- Ti<sub>4</sub>Ir<sub>2</sub>Co (10-11) surface in No. 166, 10.9 Å film: HISS (remark: doubtful: the run may have ended in a false, metastable or unconverged electronic or spin state) net magnetic moment 0.34 μB per atom
- ScCo<sub>4</sub>Sb<sub>2</sub> in No. 136: PBEsol net magnetic moment 0.43 μB per atom
- Fe3Al in P63/mmc, (0001) surface, 10.3 Å film: BLYP net magnetic moment 1.69 μB per atom
- quaternary Heusler MnRhCoSn in F-43m, (110) surface, 8.6 Å film: MS-B86bl net magnetic moment 1.31 μB per atom
- Zr<sub>2</sub>NiZn<sub>3</sub>, (10-10) slab, about 9 Å thick (on the ordered crystal's own axes), with Ag for the outermost Zn: HSE12 net magnetic moment 0.43 μB per atom
- RuCoNi in I4mm, (100) surface, 10.2 Å film: r²SCAN+rVV10 net magnetic moment 1.24 μB per atom
- Ni<sub>2</sub>Ge<sub>3</sub>O<sub>8</sub> (110) surface in No. 12, 9.8 Å film: r2SCAN net magnetic moment 0.31 μB per atom
- VSnPt<sub>2</sub>Se<sub>8</sub> in No. 12, 2D slab, 1 layer: rVV10 net magnetic moment 0.08 μB per atom